DD-PBE0 on HSE06 geometries predicts that Ga-site Cr (Cr_{Ga}) in gallium nitride GaN (charge +1, spin 1, about C3v symmetry, nucleus: Ga with 4 N at 1.94 to 1.95 Å, 5.52 Å from the atom with the most spin, mean of 3 alike) has a net spin within the atom's Voronoi cell of 0.000 electrons.
PBEsol on HSE06 geometries gives the Mn-B pair (Mn_{i}–B_{Si}) in Si (charge 0, spin 2, about Cs symmetry, nucleus: Si with 4 Si at 2.35 to 2.46 Å and 1 Mn at 2.46 Å, 2.46 Å from the atom with the most spin, mean of 2 alike) a net spin within the atom's Voronoi cell of 0.103 electrons.
r2SCAN on HSE06 geometries gives the vacancy-C pair (Vac_{Al}–C_{Al}) in sapphire (Al2O3) (charge -1, spin 1/2, about C1 symmetry, nucleus: C with 3 O at 1.28 to 1.29 Å, part of the defect, 2.88 Å from the atom with the most spin) a net spin within the atom's Voronoi cell of -0.001 electrons.
r2SCAN on HSE06 geometries predicts that Y on Si's site in 4H-SiC (space group P63mc) (4H polytype, charge 0, spin 1/2, on the quasi-cubic site of Si, about Cs symmetry, nucleus: Y with 5 C at 2.20 to 2.91 Å, part of the defect, 2.23 Å from the atom with the most spin) has a net spin within the atom's Voronoi cell of 0.086 electrons.
PBEsol on HSE06 geometries predicts that the vacancy-B pair (Vac_{Si}–B_{Si}) in zincblende SiGe (space group #216) (an ordered alloy, charge 0, spin 1/2, about Cs symmetry, nucleus: Ge with 3 Si at 2.41 to 2.46 Å, 3.7 Å from the atom with the most spin, mean of 2 alike) has a net spin within the atom's Voronoi cell of 0.056 electrons.
HSE06 predicts that the vacancy-Al pair (Vac_{N}–Al_{Si}) in sinoite (Si2N2O) (charge +1, spin 1/2, about C1 symmetry, nucleus: Si with 1 O at 1.59 Å and 2 N at 1.69 to 1.70 Å, with the most spin) (remark: this charge is never the stable one; not fully relaxed) has a net spin within the atom's Voronoi cell of 0.351 electrons, a PAW-sphere s spin population of the atom of 0.027 electrons, a PAW-sphere p spin population of the atom of 0.077 electrons and an integrated d spin density inside the atomic PAW sphere of 0.017 electrons.
DD-PBE0 on HSE06 geometries gives the vacancy-In pair (Vac_{O}–In_{Hf}) in monoclinic HfO2 (charge +2, spin 1/2, on the O site with 3 Hf at a mean 2.08 Å, about C1 symmetry, nucleus: Hf with 7 O at 2.03 to 2.23 Å, 2.19 Å from the atom with the most spin) a net spin within the atom's Voronoi cell of -0.009 electrons.
DD-PBE0 on HSE06 geometries predicts that Al on Si's site next to interstitial H in beta-Si3N4 (space group P63/m) (charge -1, spin 1/2, about Cs symmetry, nucleus: Si with 4 N at 1.70 to 1.75 Å, 3.0 Å from the atom with the most spin, mean of 2 alike) (remark: this charge is never the stable one) has a net spin within the atom's Voronoi cell of 0.000 electrons.
PBEsol on HSE06 geometries gives the C-C pair (C_{Si}–C_{O}) in α-quartz SiO2 (charge -1, spin 1/2, about C1 symmetry, nucleus: Si with 3 O at 1.63 to 1.66 Å and 1 C at 1.85 Å, 1.85 Å from the atom with the most spin) (remark: this charge is never the stable one) a net spin within the atom's Voronoi cell of 0.032 electrons.
HSE06 predicts that Ga-site Cr (Cr_{Ga}) in indium gallium zinc oxide InGaZnO4 (space group #10) (Ga and Zn ordered in rows, charge +2, spin 1/2, about Cs symmetry, nucleus: Cr with 5 O at 1.63 to 2.15 Å, part of the defect and with the most spin) has a net spin within the atom's Voronoi cell of 1.037 electrons, a PAW-sphere s spin population of the atom of 0.005 electrons, a PAW-sphere p spin population of the atom of 0.005 electrons and an integrated d spin density inside the atomic PAW sphere of 1.027 electrons.
HSE06 gives the vacancy-vacancy pair (Vac_{P}–Vac_{Ga}) in gallium phosphide GaP (charge +1, spin 1/2, about Cs symmetry, nucleus: Ga with 4 P at 2.34 to 2.38 Å, 2.35 Å from the atom with the most spin, mean of 2 alike) a net spin within the atom's Voronoi cell of 0.014 electrons, a PAW-sphere s spin population of the atom of -0.003 electrons, a PAW-sphere p spin population of the atom of 0.003 electrons and an integrated d spin density inside the atomic PAW sphere of 0.010 electrons.
HSE06 gives the F-F pair (F_{i}–F_{O}) in bixbyite In2O3 (space group #206) (charge +1, spin 1/2, about C1 symmetry, nucleus: F with 3 In at 2.16 to 2.31 Å, 1 O at 2.39 Å and 1 F at 2.41 Å, part of the defect, 2.39 Å from the atom with the most spin) a net spin within the atom's Voronoi cell of 0.030 electrons and a PAW-sphere p spin population of the atom of 0.031 electrons.
HSE06 gives an O vacancy defect (Vac_{O}) in hafnon (HfSiO4) (charge -1, spin 1/2, about Cs symmetry, nucleus: Si with 4 O at 1.59 to 1.64 Å, 3.16 Å from the atom with the most spin) (remark: this charge is never the stable one) a net spin within the atom's Voronoi cell of 0.008 electrons, a PAW-sphere s spin population of the atom of 0.003 electrons, a PAW-sphere p spin population of the atom of 0.004 electrons and an integrated d spin density inside the atomic PAW sphere of 0.001 electrons.
r2SCAN on HSE06 geometries gives Cl at a substitutional site (Cl_{C}) in diamond (C) (charge -2, spin 1/2, about Cs symmetry, nucleus: C with 4 C at 1.53 to 1.54 Å, 3.73 Å from the atom with the most spin, mean of 2 alike) a net spin within the atom's Voronoi cell of 0.011 electrons.
r2SCAN on HSE06 geometries predicts that Ga-site Cu (Cu_{Ga}) in β-Ga2O3 (charge 0, spin 1, on the Ga site with 6 O at a mean 2.00 Å, about Cs symmetry, nucleus: O with 3 Ga at 1.87 to 2.08 Å and 1 Cu at 1.98 Å, 1.98 Å from the atom with the most spin) has a net spin within the atom's Voronoi cell of 0.153 electrons.
r2SCAN on HSE06 geometries gives the vacancy-N pair (Vac_{As}–N_{As}) in gallium arsenide GaAs (charge 0, spin 1/2, about C1 symmetry, nucleus: Ga with 4 As at 2.45 to 2.46 Å, 4.09 Å from the atom with the most spin) (remark: this charge is never the stable one) a net spin within the atom's Voronoi cell of 0.022 electrons.
r2SCAN on HSE06 geometries predicts that Hf-site Si (Si_{Hf}) in hafnium zirconium oxide HfZrO4 (space group #7) (polar orthorhombic phase, Hf and Zr in alternate (001) planes, charge -1, spin 1/2, about C1 symmetry, nucleus: O with 1 Si at 1.67 Å, 1 Hf at 2.17 Å and 1 Zr at 2.24 Å, 1.67 Å from the atom with the most spin) has a net spin within the atom's Voronoi cell of 0.063 electrons.
PBEsol on HSE06 geometries predicts that Ag on Zn's site in wurtzite ZnO (space group P63mc) (charge 0, spin 1/2, about C3v symmetry, nucleus: Ag with 4 O at 2.08 to 2.21 Å, part of the defect and with the most spin) has a net spin within the atom's Voronoi cell of 0.340 electrons.